Simulation summary

With DFT-r2SCAN, we obtain for V₂GaB (#63) a crystallographic density Dx of 6.60 g/cm³, an E_hull (compound itself excluded from the hull) of 155 meV/atom, a cohesive energy of 5.05 eV per atom and a N(EF) of 0.73 per eV per atom.